germanium-doped o-Hf0.75Zr0.25O2 (Pbcn), dopant content 3.12% of cation sites, fully relaxed, single Hf23Zr8GeO64 SQS by r2SCAN+rVV10 -> mean Ge charge state from Bader partitioning, positive for electron loss 2.55 e, mean Hf charge state from Bader partitioning, positive for electron loss 2.74 e, mean Zr charge state from Bader partitioning, positive for electron loss 2.71 e, mean O charge state from Bader partitioning, positive for electron loss -1.36 e
non-crystalline Ga-Zn oxide of metal composition Ga:Zn = 1:1, O atom (neighbours Ga at 1.87 Å (which has 3 O), Ga at 1.88 Å (4 O), Zn at 1.90 Å (3 O); 2.89 Å from the defect) at an O vacancy holding one H (charge 0; as H on metal; the missing O was bonded to 2 Ga and 2 Zn; nearest metals Zn at 1.8 Å, Ga at 2.1 Å, Zn at 2.6 Å, Ga at 2.8 Å and Zn at 3.1 Å) by LAK on r2SCAN geometries (remark: not checked against measurements; a learned potential made the glass; it may ionize in a larger cell; this form is never the stable one in HSE06) -> ¹⁷O Fermi contact term -146 MHz, oxygen-17 principal hyperfine parameter A of smallest magnitude -140 MHz, ¹⁷O hyperfine principal value (intermediate in magnitude) -140 MHz, oxygen-17 principal hyperfine parameter A of largest magnitude -157 MHz
rhombohedral antimony(III) telluride, Pd in an interstitial position (Pd(i)) by HSE -> d_min(Pd–Te), q = 0 2.84 Å
sapphire (aluminum oxide), C–Zn complex (CAl–ZnAl), charge +3, spin 3/2, about C3 symmetry, nucleus: O with 4 Al at 1.83 to 2.04 Å, 2.72 Å from the atom with the most spin, mean of 3 alike by HSE (remark: a state with opposed spins is lower; the ground state is unsure) -> p-projected spin magnetization within the atom's PAW sphere 0.023 electrons